Task: estimate the r²SCAN result for Ta2Ti2Cu3O12 (space group C2/m).
Answer: electron mass (at 2° from the normal to the bc plane) 1.6 m_e, electron mass (at 2° from c) 1.9 m_e and electron mass (along b) 2.0 m_e

Q: What does r²SCAN give for antiperovskite AlNd3C?
A: The bulk modulus is 67 GPa.

Q: What does r²SCAN give for pyrochlore Ru2Nd2O7?
A: The electrons per atom (filled shells, Nd 5d) is 1.2, the band centre from the valence band top (filled shells, Nd 5d) is -4.56 eV, the electrons per atom (filled shells, Ru 4d) is 5.9, the band centre from the valence band top (filled shells, Ru 4d) is -3.50 eV, the electrons per atom (filled shells, O 2p) is 4.9 and the band centre from the valence band top (filled shells, O 2p) is -4.13 eV.

Q: What does r²SCAN give for Pt3BaGe3 (space group Pm-3n)?
A: The unscreened plasma energy of free electrons is 3.20 eV, the lowest plasmon is 11.86 eV, the plasmonic quality −ε1/ε2 at 633 nm is 0.72, the sunlight absorbed by an opaque piece is 33 %, the daylight through a 10 nm film is 35 % and the mean interband ε2 from 800 to 2500 nm is 45.

Task: estimate the r2SCAN+rVV10 result for Sn2Au3Sb2 (space group C2/m).
Answer: electrons per atom (filled shells, Au 5d) 9.6, band centre from the Fermi level (filled shells, Au 5d) -5.22 eV, electrons per atom (filled shells, Sn 5s) 1.8, band centre from the Fermi level (filled shells, Sn 5s) -7.00 eV, electrons per atom (filled shells, Sn 5p) 2.5 and band centre from the Fermi level (filled shells, Sn 5p) -3.37 eV

Q: What does r²SCAN give for PtNaKH6 (space group P312)?
A: The formation energy is -0.38 eV per atom.

Q: What does r²SCAN give for LiMg6ScO8 (space group P4/mmm)?
A: The electron density of states mass is 2.1 m_e, the effective density of conduction states at 300 K is 7.7e+19 per cm³, the distance to the next conduction band is 0.13 eV, the hole mass is 2.2 m_e, the hole density of states mass is 2.2 m_e and the effective density of valence states at 300 K is 8.1e+19 per cm³.

Task: estimate the r²SCAN result for InAu6Sc2 (space group C2/m).
Answer: electrons per atom (filled shells, Sc 3d) 1.9, band centre from the Fermi level (filled shells, Sc 3d) -2.58 eV, electrons per atom (filled shells, Au 5d) 9.6, band centre from the Fermi level (filled shells, Au 5d) -4.80 eV, electrons per atom (filled shells, In 5s) 1.3 and band centre from the Fermi level (filled shells, In 5s) -6.13 eV

Task: estimate the r²SCAN result for RuMnCrGe (space group F-43m).
Answer: mean Bader basin volume (Cr) 11.1 Å³, mean Bader basin volume (Mn) 10.9 Å³, mean Bader basin volume (Ru) 17.2 Å³ and mean Bader basin volume (Ge) 14.7 Å³

Q: What does r2SCAN+rVV10 give for C18H16N2 (space group P21/c)?
A: The mean Bader basin volume (C) is 10.5 Å³, the mean Bader basin volume (H) is 6.5 Å³ and the mean Bader basin volume (N) is 11.3 Å³.

Q: What does r²SCAN give for Al4Co2HfSc (space group Amm2)?
A: The elastic constant (C44) is 63.2 GPa, the elastic constant (C55) is 88.5 GPa and the elastic constant (C66) is 126 GPa.

Q: What does r²SCAN give for FeVHf (space group Imma)?
A: The bulk modulus is 134 GPa.

Task: estimate the r²SCAN result for CaZr(PO4)2 (space group C2/m).
Answer: electron mass (along b) 1.1 m_e, electron mass (at 15° from c) 2.9 m_e and electron mass (at 15° from the normal to the bc plane) 3.5 m_e

Task: estimate the r²SCAN result for Al3Rh7 (space group C2/m).
Answer: reflectance (450 nm) 64 %, reflectance (550 nm) 64 %, reflectance (633 nm) 65 % and reflectance (650 nm) 65 %

Q: What does r²SCAN give for Ga4RhCo2 (space group I4/mmm)?
A: The mean Bader basin volume (Co) is 12.9 Å³, the mean Bader basin volume (Rh) is 17.2 Å³ and the mean Bader basin volume (Ga) is 13.4 Å³.

Q: What does r²SCAN give for Sc6AuSe3S2 (space group C2/m)?
A: The nearest neighbours (Sc–S) is 2.63 Å, the nearest neighbours (Au–Sc) is 2.68 Å and the nearest neighbours (Sc–Se) is 2.72 Å.

Task: estimate the r²SCAN result for KHfF5 (space group Immm).
Answer: electron density of states mass 10 m_e, effective density of conduction states at 300 K 8.4e+20 per cm³, distance to the next conduction band 0.16 eV, hole mass 28 m_e, hole density of states mass 18 m_e and effective density of valence states at 300 K 1.9e+21 per cm³

Q: What does r2SCAN shifted to the HSE06 gap give for Y2S6O21 (space group P-1)?
A: The refractive index at long wavelengths is 1.63, the electronic permittivity is 2.67, the refractive index at 589 nm is 1.65, the birefringence at long wavelengths is 0.016, the birefringence at 589 nm is 0.017 and the Abbe number is 73.

Task: estimate the r2SCAN + spin-orbit coupling result for GaCa3N3 (space group Cmce).
Answer: r2SCAN gap with the coupling 2.49 eV

Task: estimate the r2SCAN+rVV10 result for the 119Sn Mössbauer spectrum of C8H12Cl4N4Sn (space group P21/c).
Answer: isomer shift against CaSnO3 or SnO2 (Sn) 1.44 mm/s, quadrupole splitting (Sn) 4.39 mm/s, field gradient Vzz (Sn) -52.8 ×10²¹ V/m² and field gradient's asymmetry (Sn) 0.09

Task: estimate the r²SCAN result for Zn11PdZr (space group C2/m).
Answer: mean Bader charge (Zr) 1.48 e, mean Bader charge (Pd) -0.86 e and mean Bader charge (Zn) -0.06 e

Task: estimate the r²SCAN result for CeThS4 (space group P4/mmm).
Answer: electron mass (in the ab plane) 10 m_e and electron mass (along c) 14 m_e

Task: estimate the r2SCAN+rVV10 result for Al2Si2O5(OH)4 (space group Cc).
Answer: elastic constant (C44) 7.2 GPa, elastic constant (C55) 4.6 GPa, elastic constant (C66) 67.5 GPa, elastic constant (C15) 6.2 GPa, elastic constant (C25) 4.3 GPa and elastic constant (C35) 3.2 GPa

Task: estimate the r²SCAN result for Cu3BaSi2 (space group C2/m).
Answer: mean Bader charge (Ba) 1.18 e, mean Bader charge (Cu) -0.17 e and mean Bader charge (Si) -0.34 e

Q: What does r2SCAN+rVV10 shifted to the HSE06 gap give for La4N2Te3 (space group C2/m)?
A: The refractive index at 589 nm (along b) is 2.79, the refractive index at 589 nm (at 18° from c) is 2.98 and the refractive index at 589 nm (at 49° from a) is 3.39.

Task: estimate the r2SCAN+U result for V2LiO4 (space group R-3m).
Answer: colour CIELAB (L*) 33, colour CIELAB (a*) -4, colour CIELAB (b*) -17 and colour CIELAB (C*) 18

Task: estimate the r²SCAN result for Na3Ce2ScS6 (space group C2/m).
Answer: volume 23.4 Å³ per atom

Task: estimate the r2SCAN+rVV10 shifted to the HSE06 gap result for NiN8H12O6 (space group P-3c1).
Answer: onset of direct absorption at 1 per μm 4.43 eV, calculated onset above band gap 0.04 eV, onset of direct absorption at 10 per μm 4.50 eV, direct absorption at 589 nm 0.00 per μm and efficiency of an ideal solar cell 0.5 μm thick by direct absorption 0.0 %

Q: What does r²SCAN give for CuIrZr (space group Cmcm)?
A: The states at the Fermi level is 0.59 per eV per atom.

Q: What does r²SCAN give for Ba2Pt4InSn (space group P-3m1)?
A: The states at the Fermi level per eV per atom of its element (Ba 5d) is 0.28, the states at the Fermi level per eV per atom of its element (Pt 5d) is 0.25, the states at the Fermi level per eV per atom of its element (In 5s) is 0.068, the states at the Fermi level per eV per atom of its element (In 5p) is 0.47, the states at the Fermi level per eV per atom of its element (Sn 5s) is 0.044 and the states at the Fermi level per eV per atom of its element (Sn 5p) is 0.52.

Task: estimate the r²SCAN result for Pt3Hf2Mg2 (space group R-3m).
Answer: states at the Fermi level per eV per atom of its element (Hf 5d) 0.51 and states at the Fermi level per eV per atom of its element (Pt 5d) 0.12

Task: estimate the r²SCAN result for AgRuPu2 (space group P4/mmm).
Answer: mean Bader basin volume (Pu) 21.5 Å³, mean Bader basin volume (Ru) 21.6 Å³ and mean Bader basin volume (Ag) 24.4 Å³